compound, symmetry, method, remark, energy of formation [eV/atom]
Al₂Pt₅Y, No. 139, DFT (r2SCAN), -, -1.15
SnHfO₄, No. 11, DFT (PBEsol), -, -2.65
Zn₂PdCoN, No. 123, MACE-MPA-0 (machine-learned potential), -, 0.03
TiGeSi, Cmmm, hybrid DFT (HSE06), -, -0.26
CsRbMg3SiAs4, P2, DFT (r2SCAN), -, -0.72
Al₂Ni₃PdTi₂, No. 115, DFT (r2SCAN), -, -0.65
MgCdZn2O4, P-42m, SevenNet-0 (machine-learned potential), -, -1.63
ScAuO3, Cmmm, MS2, doubtful: it includes the strain energy of another functional's geometry, -1.76
In₅N₂P₂As, No. 160, r²SCAN+SOC, -, -0.07
TiK₂TeO₆, No. 225, r²SCAN+D3(BJ), -, -2.16
Ga₃Zn₃V, No. 166, DFT (r2SCAN), -, -0.12
V₃Zr₃C₅N, No. 123, DFT (PBEsol), -, -0.63